unsupported (100) nanosheet comprising 7 cationic layers of antipolar Pbca-Hf0.5Zr0.5O2, indices based on a 10.0 × 5.2 × 5.1 Å unit cell, layered Hf/Zr ordering, bare surfaces | r2SCAN on r2SCAN+rVV10 geometries (remark: not checked against measurements) | magnitude of the vacuum potential step across the slab 0.17 eV